DFT results

## BaBi2F12 (space group P1)
r²SCAN+rVV10 results
exfoliation energy without relaxing the layer: 38.6 meV/Å²
layer spacing in the crystal: 8.47 Å
shortest contact between layers: 2.64 Å